Simulation summary

crystal	symmetry	method	remark	ΔE_mix vs. Pnnm WSSe and Pnnm MoSSe [meV per atom]
MoWS2Se2	P2/m	GFN1-xTB (tight binding)	doubtful: it includes the strain energy of another functional's geometry	-31.61